When the reaction Si-CH3 + H2 → Si-H + CH4 of one molecule with one Si-CH3 bond in amorphous porous organosilicate (SiCOH) with a 2:3 molar ratio of methyl groups to silicon (Si$_{27}$C$_{18}$O$_{45}$H$_{54}$ structural model) (scission of one 1.84 Å bond chosen for its low-lying transition state, with 3 O and 1 C around the attacked silicon and 3 H and 1 Si around the leaving carbon, whose other bonds lie 109°, 111° and 112° from it) is calculated with PBE0-D3(BJ) on r2SCAN+rVV10 geometries (remark: not checked against measurements; the glass is a bond-switching model), the energy of the molecule beside the bond before it reacts (relative to the free gas and the empty glass) is -0.09 eV. When the reaction B-O + HF → B-F + H-O of one molecule with one B-O bond in borosilicate glass with a 4:15 molar ratio of boron to silicon (model composition Si$_{30}$B$_8$O$_{72}$) (one typical scissile bond of 1.36 Å, first coordination shell of the attacked B: 3 O, of the leaving O: 1 B and 1 Si subtending 125°) is calculated with r2SCAN+rVV10 (remark: not checked against measurements; the glass is a bond-switching model), the energy of the molecule beside the bond before it reacts (relative to the free gas and the empty glass) is -0.44 eV. We ran rev-vdW-DF2 on r2SCAN+rVV10 geometries on the reaction Si-C + NH3 → Si-NH2 + H-C of one molecule with one Si-C bond in amorphous SiOC (9 at.% C, no H, modeled as Si$_{42}$C$_{10}$O$_{64}$) (at one 1.96 Å bond picked for a low product, with the attacked Si bonded to 3 O and 1 C, and the leaving C to 4 Si at angles of 105°, 106° and 127° to the bond) (remark: not checked against measurements; the glass is a bond-switching model; other bonds change too) and found that its energy of the molecule beside the bond before it reacts (relative to the free gas and the empty glass) is -0.50 eV. When the reaction Si-O + HCl → Si-Cl + H-O of one molecule with one Si-O bond in organosilicate glass (SiCOH) with 25% of its bridges as Si-CH$_2$-Si (Si$_{32}$C$_{16}$O$_{48}$H$_{32}$ model) (one site picked for a low-lying TS, d(Si–O) = 1.63 Å, ∠Si–O–Si = 134°, attacked Si bound to 2 O + 2 C, leaving O to 2 Si) is calculated with rev-vdW-DF2 on r2SCAN+rVV10 geometries (remark: not checked against measurements; the glass is a bond-switching model), the energy of the molecule beside the bond before it reacts (relative to the free gas and the empty glass) is -0.45 eV. We ran r2SCAN on r2SCAN+rVV10 geometries on the reaction Si-O + HCl → Si-Cl + H-O of one molecule with one Si-O bond in Si$_{22}$C$_{22}$O$_{33}$H$_{66}$ supercell representing low-k OSG (SiCOH) with one terminal methyl per Si (site selected as typical, Si–O distance 1.63 Å, first shell of 3 O and 1 C for the attacked Si and 2 Si for the leaving O, Si–O–Si = 133°) (remark: not checked against measurements; the glass is a bond-switching model) and found that its energy of the molecule beside the bond before it reacts (relative to the free gas and the empty glass) is 0.21 eV. When the reaction Ge-O + HF → Ge-F + H-O of one molecule with one Ge-O bond in non-crystalline GeO$_2$ (at one 1.76 Å bond picked as typical, with the attacked Ge bonded to O at 1.75, O at 1.76, O at 1.77 and O at 1.77 Å, and the leaving O to 2 Ge at an angle of 126° to the bond) is calculated with PBE0-D3(BJ) on r2SCAN+rVV10 geometries (remark: not checked against measurements; a learned potential made the glass), the energy of the molecule beside the bond before it reacts (relative to the free gas and the empty glass) is -0.43 eV. We ran r2SCAN+rVV10 on the reaction Si-H + H2O → Si-OH + H2 of one molecule with one Si-H bond in a-SiC:H (42 at.% H, Si$_{40}$C$_{44}$H$_{60}$) (single site chosen for low product energy, bond length: 1.49 Å, attacked Si coordination: 1 H + 3 C, leaving H coordination: 1 Si) (remark: not checked against measurements; the glass is a bond-switching model) and found that its energy of the molecule beside the bond before it reacts (relative to the free gas and the empty glass) is -0.43 eV. When the reaction Si-C + NH3 → Si-NH2 + H-C of one molecule with one Si-C bond in a-SiOCN (11 at.% H, Si$_{40}$O$_{40}$N$_{18}$C$_{10}$H$_{14}$ supercell) (single representative site, bond length 1.88 Å, nearest neighbors 2 O, 1 N and 1 C for the attacked Si and 2 H and 2 Si for the leaving C, whose other bonds lie at 106°, 106° and 129° to the breaking bond) is calculated with r2SCAN+rVV10 (remark: not checked against measurements; the glass is a bond-switching model), the energy of the molecule beside the bond before it reacts (relative to the free gas and the empty glass) is -0.05 eV.